compound  symmetry  method  result
SnSb₄As₃  R3m  r²SCAN  spin polarization P of the electric current (P < 0 for minority spin) 0.00 %; ħω_p (minimum over directions) 3.04 eV; maximum plasma frequency over all directions 3.38 eV; ρλ figure of merit 31.6 10⁻¹⁶ Ω m²; ρλ figure of merit along the optimum axis 29.1 10⁻¹⁶ Ω m²; resistivity scaling figure of merit ρ0 × λ (worst axis) 38.0 10⁻¹⁶ Ω m²
NbS₂ (niobium(IV) sulfide)  C2/m  r²SCAN  spin polarization P of the electric current (P < 0 for minority spin) 0.00 %; ħω_p (minimum over directions) 1.43 eV; maximum plasma frequency over all directions 3.78 eV; ρλ figure of merit 28.6 10⁻¹⁶ Ω m²; ρλ figure of merit along the optimum axis 14.8 10⁻¹⁶ Ω m²; resistivity scaling figure of merit ρ0 × λ (worst axis) 69.6 10⁻¹⁶ Ω m²
In₄Sn₃ intermetallic  R3̄m  r²SCAN  spin polarization P of the electric current (P < 0 for minority spin) 0.00 %; ħω_p (minimum over directions) 7.64 eV; maximum plasma frequency over all directions 8.73 eV; ρλ figure of merit 9.3 10⁻¹⁶ Ω m²; ρλ figure of merit along the optimum axis 8.6 10⁻¹⁶ Ω m²; resistivity scaling figure of merit ρ0 × λ (worst axis) 11.2 10⁻¹⁶ Ω m²
Sc₃SeS₃  Cm  r²SCAN  spin polarization P of the electric current (P < 0 for minority spin) 0.00 %; ħω_p (minimum over directions) 2.57 eV; maximum plasma frequency over all directions 3.67 eV; ρλ figure of merit 26.8 10⁻¹⁶ Ω m²; ρλ figure of merit along the optimum axis 18.6 10⁻¹⁶ Ω m²; resistivity scaling figure of merit ρ0 × λ (worst axis) 37.3 10⁻¹⁶ Ω m²
Sr₁₄Ge₁₁N₆  Pmmn  r2SCAN+rVV10  spin polarization P of the electric current (P < 0 for minority spin) 0.00 %; rms Fermi velocity 4.46 10⁵ m/s; ħω_p (minimum over directions) 0.83 eV; ρλ figure of merit 52.0 10⁻¹⁶ Ω m²; ρλ figure of merit along the optimum axis 23.1 10⁻¹⁶ Ω m²; resistivity scaling figure of merit ρ0 × λ (worst axis) 224.5 10⁻¹⁶ Ω m²
ScTe  P-6m2  r2SCAN+rVV10  spin polarization P of the electric current (P < 0 for minority spin) -5 %; rms Fermi velocity 3.98 10⁵ m/s; ħω_p (minimum over directions) 2.21 eV; ρλ figure of merit 38.8 10⁻¹⁶ Ω m²; ρλ figure of merit along the optimum axis 34.1 10⁻¹⁶ Ω m²; resistivity scaling figure of merit ρ0 × λ (worst axis) 41.6 10⁻¹⁶ Ω m²
Sc₂CuGa₈ intermetallic  P4/mmm  r²SCAN  spin polarization P of the electric current (P < 0 for minority spin) 0.00 %; ħω_p (minimum over directions) 4.21 eV; maximum plasma frequency over all directions 5.84 eV; ρλ figure of merit 13.7 10⁻¹⁶ Ω m²; ρλ figure of merit along the optimum axis 12.0 10⁻¹⁶ Ω m²; resistivity scaling figure of merit ρ0 × λ (worst axis) 19.1 10⁻¹⁶ Ω m²
Mg2PdSb  F-43m  r²SCAN  spin polarization P of the electric current (P < 0 for minority spin) 0.00 %; ħω_p (minimum over directions) 5.54 eV; maximum plasma frequency over all directions 5.54 eV; ρλ figure of merit 10.5 10⁻¹⁶ Ω m²; ρλ figure of merit along the optimum axis 10.5 10⁻¹⁶ Ω m²; resistivity scaling figure of merit ρ0 × λ (worst axis) 10.5 10⁻¹⁶ Ω m²